DFT results

Ag2TaNb5O16 (P1) | DFT-PBEsol | E_form -2.39 eV per atom
CsTlAg2Br3Cl (P1) | DFT-PBEsol | E_form -0.90 eV per atom
Cr1 Ni5 (P4/mmm) | r²SCAN+rVV10 (remark: doubtful: it includes the strain energy of another functional's geometry) | E_form 0.08 eV per atom
ordered Zn2Ga0.5Al0.5 (Pmmm) | DFT-HSE06 (remark: doubtful: it includes the strain energy of another functional's geometry) | E_form 0.05 eV per atom
ordered CdS0.2Se0.8 (R3m) | DFT-HSE06 (remark: doubtful: it includes the strain energy of another functional's geometry) | E_form -0.77 eV per atom
stannite-type CZGS | MACE-MPA-0 (machine-learned potential) | E_form -0.45 eV per atom
Al6 Nb1 Zr1 (Cmmm) | DFT-PBEsol | E_form -0.45 eV per atom
BaSnWO6 (P312) | MS-PBEl | E_form -2.17 eV per atom
Cu2 La2 Zn1 (Immm) | DFT-HSE06 (remark: doubtful: it includes the strain energy of another functional's geometry) | E_form -0.21 eV per atom
aluminum orthovanadate (AlVO4) (F-43m) | DFT-HSE06 | E_form -2.78 eV per atom
Br5 Cl1 Ga1 Lu1 Rb2 (P1) | DFT (LDA) (remark: doubtful: it includes the strain energy of another functional's geometry) | E_form -1.83 eV per atom
Ru1 Si1 Y1 (P-6m2) | DFT-HSE06 (remark: doubtful: it includes the strain energy of another functional's geometry) | E_form -0.72 eV per atom
Hf1 Pt1 S3 Te1 (P3m1) | r²SCAN+D3(BJ) | E_form -1.12 eV per atom
Co1 Nb4 (Fmmm) | DFT-HSE06 | E_form 0.15 eV per atom
Ni1 Si2 V2 (Immm) | DFT-PBEsol | E_form -0.57 eV per atom
Al2 As1 Bi1 (I-42d) | DFT-PBEsol | E_form -0.14 eV per atom
GaAs (P42/mnm) | DFT (LDA) | E_form -0.23 eV per atom [experimental value: GaAs (F-43m): formation enthalpy -17 kcal/mol, or -0.369 eV/atom (298 K)]
As1 Mo1 Ni1 (P-62m) | MACE-MPA-0 (machine-learned potential) | E_form -0.19 eV per atom
Au2InAl3 (P-4m2) | SOGGA | E_form -0.32 eV per atom
As1 Sc3 Se3 Te3 (R3m) | r²SCAN+D3(BJ) | E_form -1.30 eV per atom
La1 Sn2 (Fd-3m) | PET-OMat-S (machine-learned potential) | E_form -0.48 eV per atom
KZn2BO3Cl2 (R32) | DFT-r2SCAN | E_form -2.04 eV per atom
Be1 Cd1 Se2 (Cm) | PET-OMat-S (machine-learned potential) | E_form -0.66 eV per atom
Ca1 Rh1 Sn1 (P4/nmm) | DFT-PBEsol | E_form -0.69 eV per atom
Ag2BiGaTe4 (I-4) | r²SCAN+D3(BJ) (remark: doubtful: it includes the strain energy of another functional's geometry) | E_form -0.15 eV per atom
Ru1 Ta2 W1 (Fm-3m) | SevenNet-l3i5 (machine-learned potential) | E_form -0.29 eV per atom
ordered ScTe1.75Se0.25 (P1) | DFT-r2SCAN | E_form -1.21 eV per atom
Al1 F1 Hg1 S1 (P3m1) | DFT-r2SCAN (remark: doubtful: it includes the strain energy of another functional's geometry) | E_form -1.62 eV per atom
I6 Li1 Rb1 Te1 (P312) | WC | E_form -0.86 eV per atom
Ag2 I4 Se1 (I4/m) | r²SCAN+D3(BJ)-ATM | E_form -0.33 eV per atom
ordered Ba0.75Ca0.25Se (Cmmm) | DFT (LDA) | E_form -2.06 eV per atom
BaGa2As2 (R-3m) | DFT-PBEsol | E_form -0.61 eV per atom